Compound  Symmetry  Theory  Average volume per atom [A^3/atom]
Ge2Sn4SiC  Amm2  r2SCAN+SOC  25.1